hcp Mg, (202̄1) facet
functional: DFT-r2SCAN
work function: 3.7 eV
lab value: Mg (hcp, P63/mmc): work function 3.66 eV

SrMg₅Sn₂ (Immm), (121) facet
functional: DFT-r2SCAN
work function: 3.7 eV

YRh₂Si (P6₃/mmc), (101̄0) facet
functional: DFT-r2SCAN
work function: 3.8 eV

TbCdSn (P6₃/mmc), (112̄8) facet
functional: DFT-r2SCAN
work function: 4.0 eV

RuBe₄ (Cmcm), (112) facet
functional: DFT-r2SCAN
work function: 4.8 eV

Sc₅In₂O₂ (Imma), (011) facet
functional: DFT-r2SCAN
work function: 3.5 eV

ErNi₃Al₉ (R32), (101̄0) facet, NSP calculation
functional: DFT-r2SCAN
work function: 4.4 eV

SrMg₄Pd (Pmma), (001) facet
functional: DFT-r2SCAN
work function: 2.7 eV

Ti₅VC₆ (C2/m), (131) facet
functional: DFT-r2SCAN
work function: 4.3 eV

inverse Heusler Fe₂CoSi, (210) facet
functional: DFT-r2SCAN
work function: 4.3 eV

Y₄TeS₂ (R3̄m), (011̄5) facet
functional: r2SCAN+rVV10
work function: 2.9 eV

Ti₃Al₂O (P4₁32), (211) facet
functional: DFT-r2SCAN
work function: 3.7 eV